Calculated properties

rev-vdW-DF2//r2SCAN+rVV10 run on Mo(110) with 3.6 I/nm² on the terrace, etch step *MoI2 + *I → MoI3(g) (the Mo is an adatom, and takes I from the terrace), 1.12 nm² cell (remark: not checked against measurements; another form of the site takes a further ligand with no barrier; the open-shell product is less sure) finished: reaction energy (to the separated products) = 6.73 eV
rev-vdW-DF2 run on the reaction CHCCH* → CHC* + CH* on Rh(211) (remark: not checked against measurements) finished: reaction energy (each species adsorbed separately) = -0.67 eV
rev-vdW-DF2//r2SCAN+rVV10 run on Ru(0001) with 8.9 F/nm² on the terrace, etch step *RuF3 + *F → RuF4(g) (the Ru is an adatom, and takes F from the terrace), 1.01 nm² cell (remark: not checked against measurements; the open-shell product is less sure) finished: reaction energy (to the separated products) = 2.76 eV
r2SCAN+rVV10 run on fluorosilicate glass (SiOF) with 7% F (modelled as Si36F8O68), reaction Si-O + HF → Si-F + H-O of one molecule with one Si-O bond, at one 1.62 Å bond picked as typical, with the attacked Si bonded to 4 O, and the leaving O to 2 Si at an angle of 150° to the bond (remark: this method missed its lab check on reaction energies; the glass is a bond-switching model) finished: reaction energy (from the free gas and the empty glass, negative if favourable) = -0.16 eV
optB88-vdW//rev-vdW-DF2 run on the reaction CHNH* → CNH* + H* on Co(0001) (remark: not checked against measurements) finished: reaction energy (each species adsorbed separately) = 0.06 eV
rev-vdW-DF2 run on CH₃N(CH₃)CH₂C(CH₃)(O)O* + O* → CH₃N(CH₃)CHC(CH₃)(O)O* + OH* on Cu(111) (remark: not checked against measurements) finished: reaction energy (each species adsorbed separately) = 0.16 eV
optB88-vdW//r2SCAN+rVV10 run on non-crystalline SiO₂ with 4.1 surface OH groups per square nanometer, reaction [C6H4N3]* + HfCp(NMe2)3 → NMe2* + [C6H4N3]Hf(C5H5)(NMe2)2 (HfCp(NMe2)3 = (cyclopentadienyl)tris(dimethylamido)hafnium) at a full inhibitor layer of benzotriazole (bound by benzotriazole + OH* → C6H4N3* + H2O; 2.1 per nm²), less one molecule per cell,, 1.45 nm² cell (remark: not checked against measurements; one patch of a glass that a learned potential made; the reference layer relaxed to a lower form; the slab has a lower form) finished: reaction energy (from the separated reactants to the adsorbed products) = -1.60 eV, reaction energy (from the separated reactants to the separated products) = -0.28 eV
rev-vdW-DF2 run on SiH dissociation step on Ni/Si-terminated NiSi(111) (SiH(a) → H(a) + Si(a)) (remark: not checked against measurements) finished: reaction energy (each species adsorbed separately) = -0.28 eV